Simulation summary

* Cd2SeSn2Te3 (C2/m, no. 12): PBEsol volume per atom 27.8 Å3/atom
* Zr6CuZn (Pm-3): r2SCAN volume per atom 20.4 Å3/atom
* Ba2ZrS2Te2 (I4/mmm), +3% uniaxial strain along [001]: mBEEF volume per atom 33.1 Å3/atom
* Pt6CuSb (P4/mmm), P4/mmm order with 33% unlike pairs: r2SCAN+SOC volume per atom 15.5 Å3/atom